crystal & space group & system & theory & result \\
\hline
orthorhombic Ag1 Mo1 Pt1 & Cmmm, no. 65 & - & r2SCAN & heat of formation 0.1 eV per atom \\
monoclinic Br1 Pd1 S1 & C2/m, no. 12 & - & vdW-DF-cx & volume per atom 22 A^3/atom \\
Mg2Hg2ZnTe5 & I-4m2 & +2% biaxial strain in the (001) plane & SevenNet-l3i5 (machine-learned potential) & E$_{strain}$ 2.940 meV per atom; mean in-plane normal stress in the tension-positive convention 0.678 GPa \\
orthorhombic Se6 Tl1 U2 & Immm, no. 71 & +2.4% biaxial strain in the (001) plane & r2SCAN & density of states N(E) averaged over approximately E$_{F}$ ± 0.2 eV 0.229 states/eV per atom; spin polarisation in the vicinity of the Fermi level 47.79 %; maximum local spin moment 2.039 μB \\
rhombohedral ordered Sn$_{0.5}$Si$_{3}$Ge$_{2.5}$C & R3m, no. 160 & at 3 GPa & r2SCAN & ΔV/V -2.942 % \\
Rb2NiF4 & I4/mmm & spins 120° spiral & AM05 & maximum local spin moment 1.653 μB; magnetic energy difference E − E(FM start) 0.224 meV per Ni atom \\
V2PdAsS4 & P312 & - & PBEsol & density of states N(E) averaged over approximately E$_{F}$ ± 0.4 eV 0.449 states/eV per atom \\
orthorhombic Mg1 N5 Sn4 & Immm, no. 71 & - & r2SCAN & Debye temperature Θ$_{D}$ from the average sound velocity 426.2 K \\
tetragonal Cl4 Cs2 F2 Pb1 & I4/mmm, no. 139 & - & HSE06 & volume per atom 31 A^3/atom \\
Zr3S2Se2Te2 & P-3m1 & +2% biaxial strain in the (0001) plane & r²SCAN+D3(BJ) & lattice strain Δd/d$_{0}$ of the (0001) planes -1.060 % \\
triclinic C$_{12}$H$_{10}$Br$_{2}$ZnN$_{2}$O$_{4}$ & P-1, no. 2 & - & r²SCAN+D3(BJ) & CBM effective mass 2.50 m_0 \\
orthorhombic Fe1 Mo1 Ta6 W4 & Imm2, no. 44 & - & PBEsol & computed bandgap 0.0 eV \\
cubic Co1 Cu4 Nb1 & F-43m, no. 216 & - & MACE-MPA-0 (machine-learned potential) & lowest zone-center optical phonon frequency (negative if imaginary) 71.86 1/cm \\
Ca2MgHg4Ga3 & P-4m2 & - & LDA & computed bandgap 0.0 eV \\
cubic Mg1 Mo5 Se8 & F-43m, no. 216 & - & MACE-MPA-0 (machine-learned potential) & volume per atom 22 A^3/atom \\
Mn2Co4AlGe & P4/mmm & +3% uniaxial strain along [001] & PBEsol+DMFT & computed bandgap 0.0 eV \\